DFT results

formula  symmetry  method  result
tetragonal O4PtV  I41md  r2SCAN+U  phonon mean free path at 50% cumulative lattice thermal conductivity at 300 K (BTE, r2SCAN+U) 97.4 nm; relative weight of four-phonon processes in the scattering of heat-conducting phonons at 300 K (r2SCAN+U Boltzmann transport) 3.0 %
Nd2CoPtO6  P21/c  r2SCAN+U  phonon mean free path at 50% cumulative lattice thermal conductivity at 300 K (BTE, r2SCAN+U) 42.1 nm; relative weight of four-phonon processes in the scattering of heat-conducting phonons at 300 K (r2SCAN+U Boltzmann transport) 4.3 %; κL/κL,bulk for 50 nm grains at 300 K (r2SCAN+U) 55.1 %
SmCrO3  Pnma  r2SCAN+U  phonon mean free path at 50% cumulative lattice thermal conductivity at 300 K (BTE, r2SCAN+U) 99.6 nm; relative weight of four-phonon processes in the scattering of heat-conducting phonons at 300 K (r2SCAN+U Boltzmann transport) 4.9 %
monoclinic F3LiOV  P21  r2SCAN+U  phonon mean free path at 50% cumulative lattice thermal conductivity at 300 K (BTE, r2SCAN+U) 16.7 nm; relative weight of four-phonon processes in the scattering of heat-conducting phonons at 300 K (r2SCAN+U Boltzmann transport) 16.0 %; κL/κL,bulk for 50 nm grains at 300 K (r2SCAN+U) 74.9 %
tetragonal AlCoMg30O32  P4/mmm  r2SCAN+U  phonon mean free path at 50% cumulative lattice thermal conductivity at 300 K (BTE, r2SCAN+U) 255.1 nm; relative weight of four-phonon processes in the scattering of heat-conducting phonons at 300 K (r2SCAN+U Boltzmann transport) 3.8 %
CuTiO3  P-1  r2SCAN+U  phonon mean free path at 50% cumulative lattice thermal conductivity at 300 K (BTE, r2SCAN+U) 46.0 nm; relative weight of four-phonon processes in the scattering of heat-conducting phonons at 300 K (r2SCAN+U Boltzmann transport) 11.0 %
monoclinic Cu11Mn13O32  C2/m  r2SCAN+U  phonon mean free path at 50% cumulative lattice thermal conductivity at 300 K (BTE, r2SCAN+U) 34.4 nm; relative weight of four-phonon processes in the scattering of heat-conducting phonons at 300 K (r2SCAN+U Boltzmann transport) 6.0 %; κL/κL,bulk for 50 nm grains at 300 K (r2SCAN+U) 63.7 %
α-quartz-type ferric phosphate  -  r2SCAN+U  phonon mean free path at 50% cumulative lattice thermal conductivity at 300 K (BTE, r2SCAN+U) 13.0 nm; relative weight of four-phonon processes in the scattering of heat-conducting phonons at 300 K (r2SCAN+U Boltzmann transport) 45.2 %
monoclinic NiO6Sr2U  P21/c  r2SCAN+U  phonon mean free path at 50% cumulative lattice thermal conductivity at 300 K (BTE, r2SCAN+U) 27.5 nm; relative weight of four-phonon processes in the scattering of heat-conducting phonons at 300 K (r2SCAN+U Boltzmann transport) 6.5 %
trigonal Ca2O3V  P-3m1  r2SCAN+U  phonon mean free path at 50% cumulative lattice thermal conductivity at 300 K (BTE, r2SCAN+U) 33.6 nm; relative weight of four-phonon processes in the scattering of heat-conducting phonons at 300 K (r2SCAN+U Boltzmann transport) 6.5 %
orthorhombic LiMnO4V  Cmcm  r2SCAN+U  phonon mean free path at 50% cumulative lattice thermal conductivity at 300 K (BTE, r2SCAN+U) 21.7 nm; relative weight of four-phonon processes in the scattering of heat-conducting phonons at 300 K (r2SCAN+U Boltzmann transport) 6.7 %; gain in phonon thermal conductivity at 300 K with a single isotope per element (r2SCAN with a Hubbard U) 0.2 %
Cu2Mg(PO4)2  P1  r2SCAN+U  phonon mean free path at 50% cumulative lattice thermal conductivity at 300 K (BTE, r2SCAN+U) 50.0 nm; relative weight of four-phonon processes in the scattering of heat-conducting phonons at 300 K (r2SCAN+U Boltzmann transport) 9.0 %